PET-OMAD-S (machine-learned potential) predicts that a substitutional K impurity at the La site (15-fold site) in La3Cu (Pnma) (1/24 substitution) has a substitution energy E_sub of 1.64 eV.

BEEF-vdW gives the (001) surface plane of Mn6Co5Ni (Immm) (slab thickness = 6.0 Å) a work function φ of 4.83 eV.

r²SCAN+rVV10 gives a substitutional Cr impurity at the Mn site in NaMnO4 (P21/c) (1/4 substitution) (remark: doubtful: it relaxed to a cell whose proportions differ from the given one's by over 8%) a calculated largest Eg near the Fermi energy of 1.039 eV and a calculated HOMO-LUMO gap of 1.039 eV.

DFT-r2SCAN gives a neutral Te vacancy (site 3 of 6) in ordered W0.25Mo0.75S0.5Te1.5 (Cm) (24-atom host supercell, chemical potentials taken from the elemental phases) (remark: doubtful: it includes the strain energy of another functional's geometry) a defect formation energy of 2.79 eV.

DFT-HSE06 gives a (010) slab of TiRh2 (thickness of about 12 Å, with substitution of the outermost Ti by Hf) a near-Fermi-level density of states (DOS, window half-width ≈ 0.2 eV) of 0.536 states/eV per atom.

DFT-HSE06 predicts that W6CoNi3Al6 (P-6) has a near-Fermi-level density of states (DOS, window half-width ≈ 0.4 eV) of 0.623 states/eV per atom.

HSEsol gives the (100) surface plane of SrAuCuGe2 (I-4m2) (slab thickness = 4.3 Å) a work function φ of 3.68 eV.

PET-OMat-S (machine-learned potential) gives Mg5Ag4Cu (P4/mmm) a wavenumber of the lowest-lying optical phonon at the Brillouin zone centre (negative if imaginary) of 52.78 cm⁻¹.